{"compound": "amorphous gallium zinc oxide with an atomic Ga:Zn ratio of 1:2", "system": "O atom (bonded to 1 Ga and 3 Zn; 2.71 Å from the defect) at an O vacancy holding one H (charge -1; as H on metal; the missing O was bonded to 1 Ga and 3 Zn; nearest metals Zn at 1.8 Å, Zn at 1.9 Å, Zn at 1.9 Å, Ga at 2.3 Å and Zn at 3.2 Å)", "method": "LAK on r2SCAN geometries", "remark": "such values missed their lab check; a learned potential made the glass; metals trap two of the electrons, and in HSE06 such forms are almost never as stable as charge +1", "quadrupole coupling C_Q of ¹⁷O [MHz]": -2.41}